Calculated properties

Within GGA-PBEsol, wurtzite AlN co-doped with 12.5% Mg and 12.5% Zr on the cation sublattice, with the dopants filling adjacent basal planes one after another (stress-free, Al36Mg6Zr6N48 cell) (remark: the same calculation in r2SCAN+rVV10 missed its lab check) is found to have a thickness-extensional coupling factor squared, k_t² of 6.5 %.
Within GGA-PBEsol, wz-GaN:Ca,Hf with 16.7% Ca and 16.7% Hf as percentages of all cation sites ((0001) film at +2% biaxial strain, one quasi-random Ga32Ca8Hf8N48 cell) (remark: not checked against measurements) is found to have a thickness-extensional coupling factor squared, k_t² of 13.2 %.
Within r²SCAN, w-Al<sub>0.83</sub>Sc<sub>0.17</sub>N:La with La at 16.7% of cation sites (stress-free, one quasi-random Al32Sc8La8N48 cell) (remark: the same calculation in r2SCAN+rVV10 missed its lab check) is found to have a thickness-extensional coupling factor squared, k_t² of 9.6 %.
wz-AlN:Mg,Si with 16.7% Mg and 16.7% Si as percentages of all cation sites ((0001) film at +2% biaxial strain, one quasi-random Al32Mg8Si8N48 cell) was studied in r²SCAN (remark: the same calculation in r2SCAN+rVV10 missed its lab check), where its thickness-extensional coupling factor squared, k_t² equals 11.3 %.
Within r²SCAN, wurtzite AlN with Zn on 4.17% of the cation sites and Si on 4.17% of the cation sites (stress-free, one quasi-random Al44Zn2Si2N48 cell) (remark: the same calculation in r2SCAN+rVV10 missed its lab check) is found to have a thickness-extensional coupling factor squared, k_t² of 5.8 %.
Within r²SCAN+rVV10, charge-compensated wurtzite AlN with 4.17% of the cation sites and 4.17% of the N sites vacant (stress-free, Al46N46 cell) (remark: this method missed its lab check) is found to have a thickness-extensional coupling factor squared, k_t² of 7.8 %.
Within GGA-PBEsol, w-Al<sub>0.67</sub>Sc<sub>0.33</sub>N:La with La at 8.33% of cation sites ((0001) film at -2% biaxial strain, one quasi-random Al28Sc16La4N48 cell) (remark: the same calculation in r2SCAN+rVV10 missed its lab check) is found to have a thickness-extensional coupling factor squared, k_t² of 12.4 %.
wz-GaN:Ca,Si with 16.7% Ca and 16.7% Si as percentages of all cation sites ((0001) film at +2% biaxial strain, one quasi-random Ga32Ca8Si8N48 cell) was studied in r²SCAN+rVV10 (remark: not checked against measurements), where its thickness-extensional coupling factor squared, k_t² equals 4.2 %.
w-GaN:In with In at 4.17% of cation sites (stress-free, one quasi-random Ga46In2N48 cell) was studied in r²SCAN+rVV10 (remark: not checked against measurements), where its thickness-extensional coupling factor squared, k_t² equals 1.8 %.
Within HSE, wurtzite GaN with Li on 4.17% of the cation sites and Ti on 8.33% of the cation sites (stress-free, one quasi-random Ga42Ti4Li2N48 cell) (remark: not checked against measurements) is found to have a thickness-extensional coupling factor squared, k_t² of 1.7 %.
Within DFT-LDA, w-GaN:La with La at 8.33% of cation sites ((0001) film at -3% biaxial strain, one quasi-random Ga44La4N48 cell) (remark: not checked against measurements) is found to have a thickness-extensional coupling factor squared, k_t² of 0.8 %.
Within GGA-PBEsol, w-Al<sub>0.67</sub>Sc<sub>0.33</sub>N:La with La at 16.7% of cation sites (stress-free, one quasi-random Al24Sc16La8N48 cell) (remark: the same calculation in r2SCAN+rVV10 missed its lab check) is found to have a thickness-extensional coupling factor squared, k_t² of 15.3 %.
Within DFT-LDA, wz-GaN:Zn,Zr with 8.33% Zn and 8.33% Zr as percentages of all cation sites ((0001) film at -2% biaxial strain, one quasi-random Ga40Zn4Zr4N48 cell) (remark: not checked against measurements) is found to have a thickness-extensional coupling factor squared, k_t² of 1.9 %.
Within GGA-PBEsol, w-Al<sub>0.67</sub>Sc<sub>0.33</sub>N:Y with Y at 16.7% of cation sites ((0001) film at -3% biaxial strain, one quasi-random Al24Sc16Y8N48 cell) (remark: the same calculation in r2SCAN+rVV10 missed its lab check) is found to have a thickness-extensional coupling factor squared, k_t² of 15.8 %.
wurtzite Al0.67Sc0.33N with Si on 8.33% of the cation sites and C on 8.33% of the anion sites (stress-free, one quasi-random Al28Sc16Si4C4N44 cell) was studied in DFT-LDA (remark: the same calculation in r2SCAN+rVV10 missed its lab check), where its thickness-extensional coupling factor squared, k_t² equals 26.5 %.
Within GGA-PBEsol, w-Al<sub>0.75</sub>Sc<sub>0.25</sub>N:(Mg,O) with Mg substituting 2.08% of cations and O substituting 2.08% of anions (stress-free, one quasi-random Al35Sc12MgN47O cell) (remark: the same calculation in r2SCAN+rVV10 missed its lab check) is found to have a thickness-extensional coupling factor squared, k_t² of 19.1 %.
w-Al<sub>0.67</sub>Sc<sub>0.33</sub>N:In with In at 4.17% of cation sites (stress-free, one quasi-random Al30Sc16In2N48 cell) was studied in r²SCAN (remark: the same calculation in r2SCAN+rVV10 missed its lab check), where its thickness-extensional coupling factor squared, k_t² equals 18.8 %.
Within DFT-LDA, wurtzite Al0.67Sc0.33N with Mg on 4.17% of the cation sites and Hf on 4.17% of the cation sites (stress-free, one quasi-random Al28Sc16Hf2Mg2N48 cell) (remark: the same calculation in r2SCAN+rVV10 missed its lab check) is found to have a thickness-extensional coupling factor squared, k_t² of 33.2 %.
w-AlN:Gd with Gd at 8.33% of cation sites ((0001) film at -1% biaxial strain, one quasi-random Al44Gd4N48 cell) was studied in GGA-PBEsol (remark: the same calculation in r2SCAN+rVV10 missed its lab check), where its thickness-extensional coupling factor squared, k_t² equals 6.7 %.
w-Al<sub>0.75</sub>Sc<sub>0.25</sub>N:Gd with Gd at 12.5% of cation sites (stress-free, one quasi-random Al30Sc12Gd6N48 cell) was studied in GGA-PBEsol (remark: the same calculation in r2SCAN+rVV10 missed its lab check), where its thickness-extensional coupling factor squared, k_t² equals 21.2 %.
Within r²SCAN, wurtzite GaN with Be on 12.5% of the cation sites and Ti on 12.5% of the cation sites (stress-free, one quasi-random Ga36Be6Ti6N48 cell) (remark: not checked against measurements) is found to have a thickness-extensional coupling factor squared, k_t² of 2.3 %.
w-AlN:La with La at 33.3% of cation sites ((0001) film at +2% biaxial strain, one quasi-random Al32La16N48 cell) was studied in DFT-LDA (remark: the same calculation in r2SCAN+rVV10 missed its lab check), where its thickness-extensional coupling factor squared, k_t² equals 6.1 %.
w-ZnO with 4.17% Sc and 2.08% compensating vacancies on the cation sublattice (stress-free, one quasi-random Zn45Sc2O48 cell) was studied in r²SCAN+rVV10 (remark: not checked against measurements; functionals disagree widely), where its thickness-extensional coupling factor squared, k_t² equals 19.6 %.
w-AlN:B with B at 4.17% of cation sites ((0001) film at 0% biaxial strain, one quasi-random Al46B2N48 cell) was studied in GGA-PBEsol (remark: the same calculation in r2SCAN+rVV10 missed its lab check), where its thickness-extensional coupling factor squared, k_t² equals 7.1 %.
Within DFT-LDA, wz-GaN:Be,Sn with 12.5% Be and 12.5% Sn as percentages of all cation sites (stress-free, one quasi-random Ga36Be6Sn6N48 cell) (remark: not checked against measurements) is found to have a thickness-extensional coupling factor squared, k_t² of 2.2 %.
Within r²SCAN+rVV10, w-AlN:La with La at 16.7% of cation sites ((0001) film at -2% biaxial strain, one quasi-random Al40La8N48 cell) (remark: this method missed its lab check) is found to have a thickness-extensional coupling factor squared, k_t² of 2.0 %.
w-AlN:In with In at 33.3% of cation sites ((0001) film at 0% biaxial strain, one quasi-random Al32In16N48 cell) was studied in GGA-PBEsol (remark: the same calculation in r2SCAN+rVV10 missed its lab check), where its thickness-extensional coupling factor squared, k_t² equals 5.2 %.
Within GGA-PBEsol, wz-Al<sub>0.75</sub>Sc<sub>0.25</sub>N:Zn,Si with 4.17% Zn and 4.17% Si as percentages of all cation sites (stress-free, one quasi-random Al32Sc12Si2Zn2N48 cell) (remark: the same calculation in r2SCAN+rVV10 missed its lab check) is found to have a thickness-extensional coupling factor squared, k_t² of 16.9 %.
Within DFT-LDA, wz-AlN:Zn,Ti with 16.7% Zn and 16.7% Ti as percentages of all cation sites ((0001) film at -3% biaxial strain, one quasi-random Al32Zn8Ti8N48 cell) (remark: the same calculation in r2SCAN+rVV10 missed its lab check) is found to have a thickness-extensional coupling factor squared, k_t² of 2.5 %.
wz-GaN:Sr,Hf with 12.5% Sr and 12.5% Hf as percentages of all cation sites (stress-free, one quasi-random Ga36Sr6Hf6N48 cell) was studied in r²SCAN+rVV10 (remark: not checked against measurements), where its thickness-extensional coupling factor squared, k_t² equals 2.9 %.
wurtzite GaN with Be on 16.7% of the cation sites and Zr on 16.7% of the cation sites (stress-free, one quasi-random Ga32Be8Zr8N48 cell) was studied in r²SCAN (remark: not checked against measurements), where its thickness-extensional coupling factor squared, k_t² equals 8.0 %.
wz-AlN:Zn,Ti with 8.33% Zn and 8.33% Ti as percentages of all cation sites ((0001) film at 0% biaxial strain, one quasi-random Al40Zn4Ti4N48 cell) was studied in DFT-LDA (remark: the same calculation in r2SCAN+rVV10 missed its lab check), where its thickness-extensional coupling factor squared, k_t² equals 9.8 %.